DFT results

ZnHg3S3Te (space group Pmm2)
functional: GGA-PBEsol
density of states within about 0.2 eV of the Fermi energy: 0.395 states/eV per atom

FeCoNi (space group I4mm), under biaxial strain of +1% in the (100) plane
functional: r²SCAN
density of states within about 0.2 eV of the Fermi energy: 0.766 states/eV per atom
mean Fermi speed: 3.449 10⁵ m/s
spin polarization ratio near the Fermi energy: -66.73 %
largest local magnetic moment (spin contribution): 2.908 μ_B

HgAuAlO4 (space group R3m)
functional: PBEsol+D3(BJ)
density of states within about 0.2 eV of the Fermi energy: 0.309 states/eV per atom

zirconium nitride (ZrN) (space group P63/mmc), [11-20] axis strained by +1.5%, remaining dimensions unchanged
functional: GGA-PBEsol
density of states within about 0.2 eV of the Fermi energy: 0.257 states/eV per atom

MgZn2 (space group C2/c)
functional: LDA
density of states within about 0.2 eV of the Fermi energy: 0.256 states/eV per atom

tungsten carbide (WC) (space group P63mc), fixed WN cell
functional: r²SCAN
remark: doubtful
density of states within about 0.2 eV of the Fermi energy: 0.203 states/eV per atom

Fe5Co2Ni3 (space group P2/m), [010] axis strained uniaxially by +1%
functional: GGA-PBE
density of states within about 0.2 eV of the Fermi energy: 0.942 states/eV per atom
spin polarization ratio near the Fermi energy: -44.89 %
largest local magnetic moment (spin contribution): 2.579 μ_B

Sn4C3Ge (space group R3m)
functional: WC
density of states within about 0.2 eV of the Fermi energy: 0.224 states/eV per atom

diplatinum silicide (Pt2Si) (space group I4/mmm)
functional: r²SCAN
density of states within about 0.2 eV of the Fermi energy: 0.236 states/eV per atom
mean Fermi speed: 11.08 10⁵ m/s

Ir2PtNiSi4 (space group Pm), [001] axis strained by +4.5%, remaining dimensions unchanged
functional: GGA-PBE
density of states within about 0.2 eV of the Fermi energy: 0.259 states/eV per atom
strain energy Es: 23.88 meV per atom
axial stress under uniaxial loading (tensile positive): 11.46 GPa

AuAlI4 (space group R-3m)
functional: PBE+D3(BJ)
density of states within about 0.2 eV of the Fermi energy: 0.907 states/eV per atom

Pt3PdSi4 (space group Pm), under biaxial strain of +3.6% in the (100) plane
functional: r²SCAN
density of states within about 0.2 eV of the Fermi energy: 0.267 states/eV per atom

zinc-blende SnGe
functional: WC
remark: doubtful
density of states within about 0.2 eV of the Fermi energy: 0.049 states/eV per atom

AgCu2Sn (space group R3m), at 8 GPa
functional: PBEsol+D3(BJ)
density of states within about 0.2 eV of the Fermi energy: 0.212 states/eV per atom

PdPtSbNa (space group P3m1)
functional: revTPSS
density of states within about 0.2 eV of the Fermi energy: 0.534 states/eV per atom
mean Fermi speed: 5.118 10⁵ m/s

Ga (space group I-43d), -1.5% uniaxial strain along [110]
functional: GGA-PBE
density of states within about 0.2 eV of the Fermi energy: 0.422 states/eV per atom
axial stress under uniaxial loading (tensile positive): -0.108 GPa

Cr3Si (space group Pm-3n), -2.4% biaxial strain in the (111) plane
functional: LAK
density of states within about 0.2 eV of the Fermi energy: 0.634 states/eV per atom
strain energy Es: 23.09 meV per atom
mean biaxial stress (tension positive): -13.50 GPa

Ga3Li (space group Pm-3m), under biaxial strain of -2.4% in the (111) plane
functional: LDA
density of states within about 0.2 eV of the Fermi energy: 0.316 states/eV per atom
strain energy Es: 5.180 meV per atom
mean biaxial stress (tension positive): -2.635 GPa

CdCrSe2 (space group R3m)
functional: revPBE
density of states within about 0.2 eV of the Fermi energy: 0.524 states/eV per atom
mean Fermi speed: 2.958 10⁵ m/s
spin polarization ratio near the Fermi energy: 100 %
largest local magnetic moment (spin contribution): 3.381 μ_B

SrBaRu2O6 (space group Fm-3m)
functional: PBEsol+U
density of states within about 0.2 eV of the Fermi energy: 0.548 states/eV per atom
spin polarization ratio near the Fermi energy: 10.03 %
largest local magnetic moment (spin contribution): 1.180 μ_B

ThCr2Si2-type BaCo2As2
functional: LDA
density of states within about 0.2 eV of the Fermi energy: 0.979 states/eV per atom
largest local magnetic moment (spin contribution): 0.000 μ_B

SrCa (space group R-3m)
functional: GGA-PBEsol
density of states within about 0.2 eV of the Fermi energy: 1.277 states/eV per atom
mean Fermi speed: 2.795 10⁵ m/s
G_VRH: 6.31 GPa
Young's modulus (Voigt–Reuss–Hill average): 16.51 GPa
ΔE (vs. Pmma phase): 8.02 meV per atom
Poisson's ratio (Hill): 0.308

Ni4Cd3Si3 (space group Pm)
functional: GGA-PBE
density of states within about 0.2 eV of the Fermi energy: 0.282 states/eV per atom

Pd2AuNiGe2 (space group P-6m2), fixed Pd2CoNiGe2 cell
functional: optB86b-vdW
density of states within about 0.2 eV of the Fermi energy: 0.403 states/eV per atom

NiRu (space group P4/mmm)
functional: GGA-PBEsol
density of states within about 0.2 eV of the Fermi energy: 1.305 states/eV per atom
mean Fermi speed: 3.895 10⁵ m/s

CrPbO4 (space group Cmmm), +1% biaxial strain in the (001) plane, other dimensions held
functional: GGA-PBEsol
density of states within about 0.2 eV of the Fermi energy: 0.399 states/eV per atom
spin polarization ratio near the Fermi energy: 95.19 %
largest local magnetic moment (spin contribution): 2.000 μ_B
strain energy Es: 2.030 meV per atom
mean biaxial stress (tension positive): 3.323 GPa

FeB-type TiSi (space group Pnma), +3.6% shear strain between [100] and [010]
functional: GGA-PBE
density of states within about 0.2 eV of the Fermi energy: 0.318 states/eV per atom
strain energy Es: 8.872 meV per atom
shearing stress: 5.281 GPa

TaWS4 (space group P-6m2), fixed TaWSe4 cell
functional: LAK
density of states within about 0.2 eV of the Fermi energy: 0.398 states/eV per atom

SrAl2PbO6 (space group P4/mmm)
functional: GGA-PBE
density of states within about 0.2 eV of the Fermi energy: 0.536 states/eV per atom

La3CoBr3 (space group Pm-3m)
functional: GGA-PBE
density of states within about 0.2 eV of the Fermi energy: 1.115 states/eV per atom

TaNbVSi6 (space group P2)
functional: LDA
density of states within about 0.2 eV of the Fermi energy: 0.427 states/eV per atom

TaMoO4, ultrathin sheet, both in-plane lattice constants changed by -0.75%
functional: GGA-PBEsol
density of states within about 0.2 eV of the Fermi energy: 0.310 states/eV per atom
strain energy Es: 2.942 meV per atom
mean in-plane stress (σxx + σyy)/2 (negative in compression): -2.479 N/m